Simulation summary

clean Mo(110), surface Mo atom (bonded to 2 H and 10 Mo, and to As of the adsorbate; 0.1 Å above the adsorbate-free surface's top heavy atom) beside reacted AsH3 (split into As (on Mo) and 3 × H (on Mo)), adsorbed at a surface density of 0.89 × 10¹⁴ per cm² | PBEsol ΔSCF on r2SCAN+rVV10 geometries (remark: its lab check passed, but had no case like this; other products may be lower) | Mo 3d5/2 binding energy (referenced to the Fermi level, calibrated to one measured line): 227.90 eV | Mo 3d5/2 BE shift from the substrate signal: 0.00 eV
clean CoSi₂(111) with the surface stacking sequence Si/Co/Si, N atom (in C2CoNO3; bonded to O and Co) of reacted Co(CO)3(NO) (split into C2CoNO3 (on Co and Si) and CO (on Co)), adsorbed at a surface density of 0.91 × 10¹⁴ per cm² | PBEsol ΔSCF on r2SCAN+rVV10 geometries (remark: not checked against measurements; other products may be lower) | XPS chemical shift of N 1s vs. N bonded to O and Co in the free Co(CO)₃(NO) molecule, corrected by adding the adsorbate-free surface's work function: -2.84 eV
clean Cu(111), ordered monolayer of the sulfonic acid C4H10O3S (R-SO3H → RSO3* + ½ H2, R = butyl), 4.55 molecules/nm², 1 per cell | r2SCAN+rVV10 on rev-vdW-DF2 geometries (remark: not checked against measurements) | per-molecule reaction energy ΔEr (from the uncoated surface and gaseous reactant, ΔEr < 0 favorable): -1.51 eV | substrate work function before coating: 4.94 eV
cyclo[CH(CH(CH3)2)CH2CH2CH(CH3)CH2CH2] adsorbed on Ru(10-15) | rev-vdW-DF2 (remark: this method missed its lab check on binding energies) | harmonic free energy of adsorption at 10 Pa and 200 °C: -0.08 eV | harmonic free energy of adsorption at 10 Pa and 300 °C: 0.20 eV | harmonic free energy of adsorption at 10 Pa and 400 °C: 0.46 eV
Pt(MeCp)Me3 adsorbed on Si(110), with one H on each top Si atom, molecularly adsorbed at 0.80 per nm² | r2SCAN+rVV10 | net Bader charge of the adsorbate: -0.02 e | vacuum level shift upon adsorption: -0.09 eV
gaseous LuF3⁺, doublet, cation of: lutetium trifluoride | ωB97X-D3(BJ) | harmonic vibrational wavenumber (mode 1 of 6, in increasing order): 100 cm^-1 | harmonic vibrational wavenumber (mode 2 of 6, in increasing order): 115 cm^-1 | harmonic vibrational wavenumber (mode 3 of 6, in increasing order): 329 cm^-1 | harmonic vibrational wavenumber (mode 4 of 6, in increasing order): 341 cm^-1 | harmonic vibrational wavenumber (mode 5 of 6, in increasing order): 545 cm^-1 | harmonic vibrational wavenumber (mode 6 of 6, in increasing order): 680 cm^-1
gaseous SiF3(NiPr2), name: (diisopropylamino)trifluorosilane | ωB97M-V without VV10//ωB97X-D3(BJ) | permanent electric dipole moment: 3.24 D
reaction Ir(EtCp)(chd)* → Ir(cyclo[C(CHCH3)CHCHCHCH])(chd)* + H* on Ir(111), chd: 1,3-cyclohexadiene | harmonic transition-state theory on optB88-vdW//rev-vdW-DF2 (remark: the same calculation in rev-vdW-DF2 missed its lab check on barriers) | base-10 logarithm of the forward reaction rate constant in s⁻¹ at 200 °C: 6.8 | base-10 logarithm of the forward reaction rate constant in s⁻¹ at 300 °C: 8.1 | base-10 logarithm of the forward reaction rate constant in s⁻¹ at 400 °C: 9.0 | log10 of the site-normalized backward rate constant in s⁻¹ at unit coverages, 300 °C: -15.7 | reactive sticking coefficient at 300 °C (log10): 0.0
adatom of ruthenium on the (111)-oriented surface of CsCl-type RuSi terminated by silicon atoms, most stable bulk-truncated termination | DFT-PBEsol (remark: not checked against measurements; this ideal face wouldn't be stable in equilibrium) | effective formation energy E_f,eff at T = 300 °C, referenced to the stoichiometric bulk: 1.19 eV
gaseous HfCl3I, name: trichloroiodohafnium | PBE0-D3(BJ)//ωB97X-D3(BJ) (remark: not checked against measurements) | IE_v: 10.12 eV | IE_ad: 9.83 eV | adiabatic EA: 1.26 eV
gaseous RuOI, name: iodooxoruthenium | PBE0-D3(BJ)//ωB97X-D3(BJ) (remark: the doublet is spin-contaminated, so the true gap may differ much; a ground state's spin is unsure) | E_elec(S = 1/2) − E_elec(S = 3/2): 0.19 eV
wurtzite GaN alloyed with Ca and Hf at 8.33% and 8.33% of the cation sites, respectively, no applied stress, one quasirandom Ga₄₀Ca₄Hf₄N₄₈ supercell, single-domain homogeneous reversal by way of the h-BN-type structure | DFT (LDA) (remark: not checked against measurements) | switching barrier Eb: 326.9 meV per formula unit | E_reversed − E_initial (dopants fixed in place): 12.9 meV per formula unit | switched charge density along c divided by two (Ps): 125.8 μC cm⁻²
free-standing α-Al₂O₃(01-12) thin film (corundum, R-3c, 8 cation layers), orientation given for a 4.8 × 4.8 × 13.0 Å bulk cell, each surface with 1 NH in place of 1 O per 24 Å² | r2SCAN+rVV10 (remark: not checked against measurements; sensitive to the arrangement of H) | absolute value of the vacuum-level discontinuity across the film: 0.00 eV | shift in bulk-based ionization potential from the bare-slab value (averaged over both surfaces): -0.34 eV
ferroelectric lithium metatantalate in R3c, rhombohedral, Ni interstitial, best-case growth conditions for incorporation, μ_Ni = 0 eV with the elemental standard state as zero | r2SCAN with HSE06 band edges (remark: a lower state may be missing; not checked against measurements) | E_form at the VBM (q = +4): -8.83 eV | E_form at the VBM (q = +3): -7.07 eV | E_form at the VBM (q = +2): -5.25 eV | E_form at the VBM (q = +1): -0.90 eV | E_form at the VBM (q = 0): 3.26 eV | energy of defect formation with the Fermi level at the gap centre: 0.18 eV
Nb₅Si₃B in P6₃/mcm, hexagonal, r²SCAN geometry | LAK | average Fermi velocity: 4.29 ×10⁵ m/s
InGaZnO₄ (indium gallium zinc oxide) in P2/m, monoclinic, In-site vacancy next to In-site Sn, Ga and Zn ordered in rows, charge -1, spin 1/2, on the In site with 6 O at a mean 2.19 Å and the In site with 6 O at a mean 2.19 Å, about C1 symmetry, nucleus: Ga with 5 O at 1.87 to 2.16 Å, 4.8 Å from the atom with the most spin | r2SCAN on HSE06 geometries (remark: the isotropic part lacks core polarization; in a test radical the isotropic part was over 25% off the all-electron value) | gallium-69 contact hyperfine constant: -7.62 MHz | ⁶⁹Ga anisotropic hyperfine parameter b (A∥ = a + 2b): 0.31 MHz